Simulation summary

- T-phase (P42/nmc) Hf0.5Zr0.5O2 (100) film with 8 layers of metal ions and vacuum on both sides, orientation given in the axes of a 3.6 × 3.6 × 5.2 Å cell, Hf planes alternating with Zr planes, 1 HF per surface, in-plane cell area 37 Å²: r2SCAN on r2SCAN+rVV10 geometries (remark: not checked against measurements) bulk energy difference ΔE, parent phase minus monoclinic (P21/c) phase 113.7 meV per cation